First-principles data

At the r²SCAN level, lanthanum nickel carbide in Amm2 shows an average partial charge on lanthanum by Bader partitioning of 1.65 e, an average partial charge on nickel by Bader partitioning of 0.12 e and an average partial charge on carbon by Bader partitioning of -0.88 e.